First-principles data

crystal  space group  method  remark  volume [Å3/atom]
Ni₃SO₆  R3  SevenNet-0 (machine-learned potential)  not the ground state  9.3
NbW₃Se₈  Pmm2  LDA  -  19.8